DFT results

La4PdZn (P4/mcc, #124), (101)-oriented surface, t_film = 4.7 Å | r²SCAN (remark: doubtful: it includes the strain energy of another functional's geometry) | surface energy 0.74 J/m2